DFT results

Within DFT-PBEsol, a (010)-oriented surface of monoclinic In$_{3}$Ni$_{7}$ in C2/m (film 3.8 angstroms in thickness) is found to have an E$_{vac}$ − E$_{F}$ of 4.57 eV.
Within DFT-PBEsol, trigonal As$_{3}$In$_{8}$N$_{5}$ in P3m1 is found to have a density of states within about 0.4 eV of the Fermi energy of 0.116 states/eV per atom.
orthorhombic ordered Sc$_{0.75}$In$_{0.25}$N in Pmmn was studied in DFT-r2SCAN, where its unit cell dimension a equals 3.217 Å, its lattice constant b equals 4.538 Å, its c-axis lattice parameter equals 12.81 Å, its mass per unit volume equals 5.427 g/cm³, its nearest-neighbor distance averaged over all atoms equals 2.244 Å and its shortest nearest-neighbor distance equals 2.214 Å.
Al substituting for Se in β-InSe in P63/mmc (1 in 16) was studied in rVV10 (remark: doubtful: the moment doesn't fit the electron count, so bands are partly filled on this k-mesh), where its computed HOMO-LUMO energy gap ΔE$_{HL}$ equals 0.000 eV.
Within rVV10, a neutral Pd-on-Si antisite (Pd$_{\mathrm{Si}}$) (next to 4 Ni, 4 Pd and 1 Pt) in tetragonal Ni$_{2}$PdPtSi$_{2}$ in P4mm (supercell of 24 atoms) is found to have a density of states within about 0.4 eV of the Fermi energy of 0.505 states/eV per atom.
Within PET-OMat-S (machine-learned potential), a (010)-oriented surface of monoclinic CoPTe in P2$_{1}$/c (film 8.7 angstroms in thickness) is found to have a surface formation energy of 0.83 J/m^2.
The (001) surface of Ti3MoPt in Cmcm (8.8 Å film) was studied in DFT-HSE06 (remark: doubtful: it includes the strain energy of another functional's geometry), where its surface formation energy equals 2.34 J/m^2.
Within DFT-r2SCAN, rhombohedral AlAs$_{4}$B$_{3}$ in R3m is found to have a unit cell dimension a of 3.525 Å and a c-axis lattice parameter of 35.33 Å.